- BPSe2S2 (P-4): r²SCAN+rVV10 D$_{calc}$ 3.56 g/cc, E$_{coh}$ 3.81 eV atom⁻¹
- Al2TeSe (P21/m): r²SCAN+D4 D$_{calc}$ 3.78 g/cc, formation energy ΔE$_{cp}$ relative to the most competing phases 40 meV/atom
- YAuGe (P6$_{3}$mc): GGA-PBE D$_{calc}$ 9.35 g/cc, formation energy ΔE$_{cp}$ relative to the most competing phases -82 meV/atom, E$_{coh}$ 4.51 eV atom⁻¹, D(E$_{F}$) 0.15 per eV per atom
- CsPd$_{3}$Pb$_{5}$ (P6/mmm): r²SCAN+rVV10 D$_{calc}$ 9.80 g/cc, formation energy ΔE$_{cp}$ relative to the most competing phases 57 meV/atom, E$_{coh}$ 3.54 eV atom⁻¹, D(E$_{F}$) 0.74 per eV per atom
- Cs$_{3}$As$_{5}$O$_{9}$ (P31m): r²SCAN D$_{calc}$ 3.95 g/cc, formation energy ΔE$_{cp}$ relative to the most competing phases -24 meV/atom, E$_{coh}$ 4.01 eV atom⁻¹
- TlScO$_{2}$ (R$\bar{3}$m): r²SCAN+rVV10 D$_{calc}$ 8.11 g/cc, formation energy ΔE$_{cp}$ relative to the most competing phases 91 meV/atom, E$_{coh}$ 5.68 eV atom⁻¹
- antiperovskite Ti$_{3}$InN: GGA-PBE D$_{calc}$ 6.11 g/cc, formation energy ΔE$_{cp}$ relative to the most competing phases 9 meV/atom, E$_{coh}$ 5.55 eV atom⁻¹, D(E$_{F}$) 0.98 per eV per atom [experiment: density = 6.15 g/cm³ (cubic, X-ray density)]
- LiSnIO$_{6}$ (P312): r²SCAN+rVV10 D$_{calc}$ 6.16 g/cc, formation energy ΔE$_{cp}$ relative to the most competing phases 52 meV/atom, E$_{coh}$ 3.82 eV atom⁻¹
- ReCo$_{3}$Si$_{4}$ (R3): r²SCAN D$_{calc}$ 8.47 g/cc, formation energy ΔE$_{cp}$ relative to the most competing phases 66 meV/atom, E$_{coh}$ 5.43 eV atom⁻¹, D(E$_{F}$) 0.08 per eV per atom
- Hf$_{2}$Tl$_{2}$B (P$\bar{3}$m1): r²SCAN D$_{calc}$ 12.64 g/cc, formation energy ΔE$_{cp}$ relative to the most competing phases 8 meV/atom, E$_{coh}$ 4.97 eV atom⁻¹, D(E$_{F}$) 0.28 per eV per atom
- Cu$_{4}$TiS$_{4}$ (P$\bar{4}$3m): r²SCAN+rVV10 D$_{calc}$ 4.68 g/cc, formation energy ΔE$_{cp}$ relative to the most competing phases 8 meV/atom, E$_{coh}$ 4.46 eV atom⁻¹
- Rh$_{2}$Ga$_{2}$Ge (P$\bar{3}$m1): r²SCAN D$_{calc}$ 8.95 g/cc, formation energy ΔE$_{cp}$ relative to the most competing phases 78 meV/atom, E$_{coh}$ 4.59 eV atom⁻¹, D(E$_{F}$) 0.45 per eV per atom
- In$_{4}$TiGe$_{3}$O$_{14}$ (R$\bar{3}$m): r²SCAN D$_{calc}$ 6.71 g/cc, formation energy ΔE$_{cp}$ relative to the most competing phases 30 meV/atom, E$_{coh}$ 5.00 eV atom⁻¹
- CrTh2N3 (Immm): r²SCAN D$_{calc}$ 10.55 g/cc, formation energy ΔE$_{cp}$ relative to the most competing phases -83 meV/atom, E$_{coh}$ 6.57 eV atom⁻¹, D(E$_{F}$) 0.12 per eV per atom [experiment: density = 10.623 g/cm³ (U2CrN3 type, X-ray density)]
- BaNiSn$_{3}$ (I4mm): GGA-PBE D$_{calc}$ 7.00 g/cc, formation energy ΔE$_{cp}$ relative to the most competing phases -24 meV/atom, E$_{coh}$ 3.71 eV atom⁻¹, D(E$_{F}$) 0.41 per eV per atom
- LaB3O6 (C2/c): r²SCAN D$_{calc}$ 4.20 g/cc, E$_{coh}$ 6.93 eV atom⁻¹ [experiment: density = 4.18 g/cm³ (monoclinic, single crystal)]
- Ti4Ga2C3 (R-3m): r²SCAN D$_{calc}$ 5.30 g/cc, formation energy ΔE$_{cp}$ relative to the most competing phases 21 meV/atom, E$_{coh}$ 6.07 eV atom⁻¹, D(E$_{F}$) 0.37 per eV per atom
- MoAl$_{12}$ (Im$\bar{3}$): r²SCAN D$_{calc}$ 3.26 g/cc, formation energy ΔE$_{cp}$ relative to the most competing phases 15 meV/atom, E$_{coh}$ 3.86 eV atom⁻¹, D(E$_{F}$) 0.27 per eV per atom [experiment: density = 3.28 g/cm³ (pycnometric)]
- W$_{2}$CO$_{2}$ (P6$_{3}$/mmc): r²SCAN D$_{calc}$ 12.01 g/cc, formation energy ΔE$_{cp}$ relative to the most competing phases 28 meV/atom, E$_{coh}$ 7.15 eV atom⁻¹, D(E$_{F}$) 0.05 per eV per atom
- Ac$_{8}$(AsO$_{3}$)$_{7}$(AsO$_{4}$) (Pm): r²SCAN D$_{calc}$ 7.49 g/cc, formation energy ΔE$_{cp}$ relative to the most competing phases 24 meV/atom
- AgLaOS (P4/nmm): r²SCAN D$_{calc}$ 6.50 g/cc, formation energy ΔE$_{cp}$ relative to the most competing phases -16 meV/atom, E$_{coh}$ 5.37 eV atom⁻¹ [experiment: density = 6.3 g/cm³ (directly measured, not from X-ray cell, measured density)]
- purple plague (AuAl$_{2}$): GGA-PBE D$_{calc}$ 7.49 g/cc, formation energy ΔE$_{cp}$ relative to the most competing phases -147 meV/atom, E$_{coh}$ 3.74 eV atom⁻¹, D(E$_{F}$) 0.31 per eV per atom [experiment: density = 7.71 g/cm³ (fcc, X-ray density from lattice constant)]
- Ti2InN (P63/mmc): r²SCAN+rVV10 D$_{calc}$ 6.58 g/cc, formation energy ΔE$_{cp}$ relative to the most competing phases -62 meV/atom, E$_{coh}$ 5.58 eV atom⁻¹, D(E$_{F}$) 0.53 per eV per atom [experiment: density = 6.54 g/cm³ (hexagonal, X-ray density)]
- L12 ZrIr$_{3}$: GGA-PBE D$_{calc}$ 17.63 g/cc, formation energy ΔE$_{cp}$ relative to the most competing phases -216 meV/atom, E$_{coh}$ 7.79 eV atom⁻¹, D(E$_{F}$) 0.73 per eV per atom
- KBa$_{2}$PdH$_{5}$ (I4/mcm): r²SCAN D$_{calc}$ 4.20 g/cc, formation energy ΔE$_{cp}$ relative to the most competing phases 50 meV/atom, E$_{coh}$ 2.80 eV atom⁻¹
- Tl$_{3}$GaS$_{3}$ (P$\bar{1}$): optB86b-vdW D$_{calc}$ 6.89 g/cc, formation energy ΔE$_{cp}$ relative to the most competing phases 22 meV/atom
- ThAu$_{2}$Zn$_{2}$ (I4/mmm): GGA-PBE D$_{calc}$ 12.14 g/cc, formation energy ΔE$_{cp}$ relative to the most competing phases 17 meV/atom, E$_{coh}$ 3.39 eV atom⁻¹, D(E$_{F}$) 0.52 per eV per atom
- La$_{2}$O$_{2}$(CN$_{2}$) (C2/m): r²SCAN D$_{calc}$ 5.49 g/cc, E$_{coh}$ 6.66 eV atom⁻¹
- Ba$_{4}$Al$_{2}$Hf$_{2}$O$_{11}$ (R$\bar{3}$m): r²SCAN D$_{calc}$ 6.63 g/cc, formation energy ΔE$_{cp}$ relative to the most competing phases 42 meV/atom, E$_{coh}$ 6.53 eV atom⁻¹
- WOs$_{2}$ (Cmcm): r²SCAN D$_{calc}$ 21.32 g/cc, formation energy ΔE$_{cp}$ relative to the most competing phases 104 meV/atom, E$_{coh}$ 8.01 eV atom⁻¹, D(E$_{F}$) 0.75 per eV per atom
- TlEr3(C2O4)2(HPO3)4·8H2O (P1): r²SCAN D$_{calc}$ 3.68 g/cc, formation energy ΔE$_{cp}$ relative to the most competing phases 140 meV/atom
- Ca$_{6}$GaBiO$_{2}$ (Fm$\bar{3}$m): r²SCAN D$_{calc}$ 4.14 g/cc, E$_{coh}$ 4.04 eV atom⁻¹, D(E$_{F}$) 0.019 per eV per atom